Compound; Symmetry; Case; Functional; Remark; Result
hexagonal GaAgSc; P-6m2; -; OFR2; -; "density of electronic states g(E) within roughly 0.2 eV on either side of the Fermi level 0.695 states/eV per atom; average Fermi velocity 4.382 10⁵ m/s"
LiLuCl4; I41/a; +2.4% biaxial strain in the (100) plane; DFT-PBEsol; -; CBM effective mass 3.35 m_e
tetragonal Ga2HgCoSr; P4/mmm; -; DFT (LDA); doubtful; real part of the complex refractive index at 589 nm 4.227
rhombohedral MnCaCl6; R-3; -; WC; -; "m_h* (harmonic average over directions) 3.182 m_e; maximum atom-resolved spin moment 2.764 Bohr magnetons"
triclinic Bi2Y4Se9; P-1; -; DFT (LDA); doubtful: it includes the strain energy of another functional's geometry; formation enthalpy -1.40 eV/atom
tetragonal Al3Zn5La2; P-4m2; pressure: 4.5 GPa; SOGGA; doubtful; density of electronic states g(E) within roughly 0.2 eV on either side of the Fermi level 0.379 states/eV per atom
orthorhombic selenium(IV) oxide; P2_12_12_1; -; rev-vdW-DF2; -; m_h* (harmonic average over directions) 4.107 m_e
AuCu3-type Sn3Gd; -; -; HSE12s; "not the ground state; doubtful"; spin polarization near E_F -5.03 %